[r2SCAN] H_i near the Al2O3/Al0.25Ga0.75N(0001) interface, in Al0.25Ga0.75N, 0.9 Å from interface 2 on its N face (000-1) facing Al2O3, relaxed with 1 N bond(s) at charge +1 and 2 Al bond(s) at charge -1 (remark: one site in one model; shallow levels aren't counted; its depth differs with its charge): q(E_F = E_VBM), Al0.25Ga0.75N = 1 e, thermodynamically stable charge state at E_F = E_CBM in Al0.25Ga0.75N = -1 e
[HISS] interfacial N dangling bond backed by two Si and one Ga, with F added, in Si3N4 on the polar faces of Al0.25Ga0.75N, a-Si3N4, 1.1 Å from interface 1 on metal-polar Al0.25Ga0.75N(0001) (remark: one site in one model; shallow levels aren't counted; a lower structure may be missing; the passivant also bonds to other atoms; the passivant doesn't stay bonded at the defect; the defect moves or rebonds away from this site; a nearby site is lower; a lower state of another sort isn't counted; the carrier is trapped on other atoms nearby): q(E_F = E_VBM), Al0.25Ga0.75N = 2 e, thermodynamically stable charge state at E_F = E_CBM in Al0.25Ga0.75N = -2 e